Calculated properties

We ran r2SCAN on Pb2TiSnO6 (Pmm2) (+1.8% shear strain between [010] and [001]) (remark: doubtful) and found that its directionally averaged hole effective mass (harmonic mean) is 0.639 m₀.
When cubic SrHfO3 (Pm-3m, #221) is calculated with WC (remark: doubtful), the directionally averaged hole effective mass (harmonic mean) is 1.289 m₀.
When a 2D form of Sb2SeTe2 (uniaxially strained by +0.75% along a shortest lattice vector) is calculated with WC, the directionally averaged hole effective mass (harmonic mean) is 0.565 m₀.
We ran GFN1-xTB (tight binding) on rutile TiO2 (P42/mnm, #136) (under 3 GPa) and found that its directionally averaged hole effective mass (harmonic mean) is 0.840 m₀. Measurements on TiO2 (anatase, I41/amd) at ambient pressure find a hole mass of 0.8 m_e (298 K).
We ran PBEsol on Cu2CdSiSe4 (I-4, #82) (+0.5% strain applied along the [001] axis) and found that its directionally averaged hole effective mass (harmonic mean) is 0.158 m₀, its elastic strain energy is 0.066 meV per atom and its uniaxial stress σ (positive in tension) is 0.213 GPa.
When MgTe (P63mc, #186) is calculated with PBE, the directionally averaged hole effective mass (harmonic mean) is 0.456 m₀.
We ran MS2 on LiCuIn2Se4 (I-4) (-1.5% biaxial strain in the (001) plane) and found that its directionally averaged hole effective mass (harmonic mean) is 0.302 m₀.
We ran LDA on ZnSnO3 (C2/m, #12) (shear strain of +0.75% between the [100] and [010] directions) (remark: doubtful) and found that its directionally averaged hole effective mass (harmonic mean) is 2.789 m₀.
When Ba3ZrTi2O9 (Pmm2, #25) (-2.4% strain along [010], no Poisson relaxation) is calculated with PBEsol (remark: doubtful), the directionally averaged hole effective mass (harmonic mean) is 1.283 m₀.
When ZnTe (+1.2% isotropic strain within the (001) plane) is calculated with LDA, the directionally averaged hole effective mass (harmonic mean) is 0.177 m₀, the elastic strain energy is 1.695 meV per atom and the ⟨σ_∥⟩ (tension positive) is 0.850 GPa. Experiment gives unstrained ZnTe (zincblende, F-43m) a hole mass of 0.6 m_e.
When ordered Hf0.5Zr0.5O2 (P21, #4) is calculated with PBEsol (remark: doubtful), the directionally averaged hole effective mass (harmonic mean) is 2.622 m₀.
When Cs2LiVS4 (Fddd, #70) (-1.2% strain applied along the [010] axis) is calculated with GLLB-SC, the directionally averaged hole effective mass (harmonic mean) is 2.534 m₀.